Calculated properties

| compound | system | theory | remark | +2/+1 CTL relative to the Al0.25Ga0.75N VBM [eV] |
|---|---|---|---|---|
| Si dangling bond with three N back-bonds plus an added F atom near the interface between Si3N4 and the polar faces of Al0.25Ga0.75N | interface 2 between Al0.25Ga0.75N (N face, (000-1)) and amorphous Si3N4, 1.0 Å into the Si3N4 | r²SCAN | one site in one model; one charge is only metastable; the glass itself may hold the carrier; a lower structure may be missing; involves a charge at which the stack's own anions bond to each other; the carrier is trapped on other atoms nearby; the same calculation in HSE06 missed its lab check | -0.50 |